Simulation summary

| crystal | case | theory | net spin on the atom (in its Voronoi cell) [electrons] | net p spin on the atom (in its PAW sphere) [electrons] | net d spin on the atom (in its PAW sphere) [electrons] |
|---|---|---|---|---|---|
| diamond cubic Si | Ru in an interstitial position (Ruᵢ), charge +1, spin 1/2, about D2d symmetry, nucleus: Si with 4 Si at 2.33 to 2.36 Å, 4.8 Å from the atom with the most spin, mean of 4 alike | hybrid DFT (HSE06) | 0.000 | -0.002 | 0.001 |